PtS₉SeSn₄ (Cm), isolated sheet, 2L; DFT (LDA); calculated minimum direct band gap 1.336 eV
AgAl₇Ca₂ (P4mm), magnesium on the silver site, 1-in-4 replacement; r2SCAN+SOC; density of states N(E) averaged over approximately E_F ± 0.4 eV 0.232 states/eV per atom
O₂Ti (P3₁21), chlorine on the oxygen site, 1-in-18 replacement; vdW-DF-C09; cell spin magnetic moment 0.926 μ_B; largest local spin magnetic moment μ_spin 0.270 μ_B
(101̄0) AsCoNi surface (P6̄2m), slab thickness = 5.2 Å; MACE-MPA-0 (machine-learned potential); γ_surf 1.3 J/m²
CeN₂Sr (R3̄m); DFT (r2SCAN); E_f -1.4 eV atom⁻¹
Al₅Cu₄Rh (P4/m); hybrid DFT (HSE06) (remark: doubtful: it includes the strain energy of another functional's geometry); E_f -0.5 eV atom⁻¹
AlCo₂Mn (Fm3̄m), scandium on the cobalt site, 1-in-16 replacement; SevenNet-0 (machine-learned potential); ΔE_sub 1.0 eV
Ag₅Cu₂ (R3̄m); DFT (PBEsol) (remark: without LO-TO splitting); ω_max(Γ) 240 cm-1
AsBi₃S₇Sn (Cm); DFT (r2SCAN) (remark: doubtful: so small a gap may close between the k-points); calculated energy band gap 0.1 eV
Zr2CoNi2PdGe3 (Amm2); PET-OMat-S (machine-learned potential); E_f -0.6 eV atom⁻¹
Nb₅O₈Sr (P4/m), neutral oxygen vacancy (site 1 of 2), 28-atom simulation cell; DFT (PBEsol); density of states N(E) averaged over approximately E_F ± 0.4 eV 0.283 states/eV per atom
I₆Mg₂V (P3̄1m); r2SCAN+D3(BJ); average volume per atom 34 Å3/atom